{"compound": "C11b Cr₂Al", "system": "substitutional Zr on the Cr site, substitution level 1/18", "method": "AM05", "remark": "doubtful: it includes the strain energy of another functional's geometry", "substitution energy [eV]": 1.57}
{"compound": "Zr₃GeO₈", "space_group": "I4̄2m, no. 121", "system": "substitutional Na on the Zr site (8-fold site), substitution level 1/6", "method": "PET-OMat-S (machine-learned potential)", "substitution energy [eV]": 11.36}
{"compound": "Mg₂VI₆", "space_group": "P1̄, no. 2", "system": "substitutional Br on the I site (next to 3 Mg), substitution level 1/24", "method": "HSE06+D3(BJ)", "substitution energy [eV]": -0.42}
{"compound": "Cu3AsS2Se2", "space_group": "Fmm2", "system": "W substituting for As, 1 in 4", "method": "SOGGA", "remark": "doubtful: it includes the strain energy of another functional's geometry", "substitution energy [eV]": -0.14}
{"compound": "wurtzite AlN", "system": "substitutional vanadium on the Al site, substitution level 1/36", "method": "DFT (r2SCAN)", "substitution energy [eV]": 2.12}
{"compound": "LaGa3", "space_group": "P63/mmc", "system": "Si substituting for Ga, 1 in 18", "method": "AM05", "remark": "doubtful: it includes the strain energy of another functional's geometry", "substitution energy [eV]": 0.09}
{"compound": "YPt₆Ga", "space_group": "P4/mmm, no. 123", "system": "substitutional Sn on the Ga site, substitution level 1/4", "method": "r²SCAN+SOC", "remark": "doubtful: it includes the strain energy of another functional's geometry", "substitution energy [eV]": 0.31}
{"compound": "Sc4InN3", "space_group": "P63/mmc", "system": "Zr substituting for Sc (3-fold site), 1 in 24", "method": "DFT (r2SCAN)", "substitution energy [eV]": 0.45}